Computed values

Crystal  Symmetry  Case  Theory  Remark  Lowest q = 0 optical phonon frequency ν_opt (minus sign if imaginary) [cm-1]
SnMgSSe  -  sheet, +2.25% biaxial strain in its plane  vdW-DF-cx  -  30.65
C3H9ISn  P21/m, no. 11  pressure: 3 GPa  r2SCAN+D3(BJ)  -  -162.3
La3Sn4Ge2  C2/m, no. 12  -  MACE-MPA-0 (machine-learned potential)  -  45.67
beta-brass (CuZn)  Pm-3m  -0.75% biaxial strain in the (111) plane  DFT (PBEsol)  -  206.8
TiIrGe  P-6m2  -  DFT-LDA  -  103.2
V8Ag  I4/mmm, no. 139  -  PET-MAD-S 1.6 (machine-learned potential)  -  113.8
CaCdPH  P63mc, no. 186  -  SevenNet-l3i5 (machine-learned potential)  -  60.34
SnPd2Te3Se3  P3m1, no. 156  -  MACE-MPA-0 (machine-learned potential)  -  19.35
Pd2S3  R-3m  -  optB88-vdW  -  80.27
Pb3Hg2S3Te2  I-4m2, no. 119  -  PET-MAD-S 1.6 (machine-learned potential)  -  -50.59
Ge3Si  P21/m  +2% biaxial strain in the (001) plane, other dimensions held  DFT-LDA  -  61.42
Ti5Rh4Al  P4/mmm, no. 123  -  DFT-LDA  -  61.09
Mg4IrPdIn2  P-6m2, no. 187  -  DFT (PBEsol)  -  59.09
Ti2PtAl3  R-3m, no. 166  -  hybrid DFT (HSE06)  -  86.37
Ga7As3Bi4  R3m, no. 160  -  PET-OMAD-S (machine-learned potential)  -  18.95
Sn6Se5Te  P-3m1, no. 164  -  PET-OMAD-S (machine-learned potential)  -  22.41
CuGaCl4  I-4, no. 82  -  DFT (r2SCAN)  -  54.48
FeNi6Cu  P4/mmm, no. 123  -  DFT (PBEsol)  -  156.8
AuPt2CoGe2  P-6m2  -  DFT (r2SCAN)  -  -116.7
ZnMnGe  P4/nmm  on the lattice of MgMnGe  DFT (r2SCAN)  doubtful  67.22
TiMo2TaSi4  Pmm2, no. 25  -  SevenNet-0 (machine-learned potential)  -  62.66
Sc5Mn4Cu  P4/mmm, no. 123  -  SevenNet-0 (machine-learned potential)  -  43.05
CaMgAg4Si2S8  Amm2, no. 38  -  PET-OMat-S (machine-learned potential)  -  31.10
FePt2Mn  Pmmm  -  rVV10  not the ground state  82.50
Nb3RuMo4  P4/mmm, no. 123  -  MACE-MPA-0 (machine-learned potential)  -  57.77
Na2ScCrO4  P2/m, no. 10  -  MACE-MPA-0 (machine-learned potential)  -  161.8
Ti6Al2O  P-3m1, no. 164  -  MACE-MPA-0 (machine-learned potential)  -  112.3
RbNaMnF5  Pmmm, no. 47  -  SevenNet-l3i5 (machine-learned potential)  -  -99.87
RbTlRuF6  F-43m, no. 216  -  SevenNet-l3i5 (machine-learned potential)  -  -59.86
HfTa6Nb2  P-3m1, no. 164  -  PET-OMat-S (machine-learned potential)  -  58.23
B3NP2  P3m1, no. 156  -  DFT (PBEsol)  -  199.0
Ni3Cu3Sn2  Pmmm  -  DFT (PBEsol)  -  96.53